r2SCAN ΔSCF on r2SCAN+rVV10 geometries predicts that a C atom (in C4F6; bonded to F and 2 C, and to Si of the surface) of reacted hexafluorobutadiene (inserted into a surface Si-O bond) on dehydrated amorphous SiO2 with strained, exposed Si sites and 1.4 free OH/nm² (θ = 0.69 nm⁻²) (remark: its lab check passed, but had no case like this; one small patch, and a learned potential made the glass; the surface is metastable, as it has a lower form; other products may be lower) has a core-level C 1s binding energy (from the vacuum level of the adsorbate-free surface, calibrated to one measured line) of 293.31 eV.